Computed values

1. Nb-doped rutile GeO$_{2}$ (P42/mnm) with 4.17% of the Ge sites substituted (1.5×10²¹ cm⁻³), periodic neutral impurities, r2SCAN lattice of the undoped host, spin-orbit coupling neglected: DFT (r2SCAN) (remark: not checked against measurements) share of the conduction band edge on Nb 0.6 %, spin splitting of the conduction band edge (minority minus majority) 0.007 eV